According to DFT-r2SCAN, Li₄MgCd₃ (P4̄m2) has an occupation n_4d per Cd atom of 10 and a cadmium 4d band centre (filled states only, Fermi level at zero) of -9.02 eV.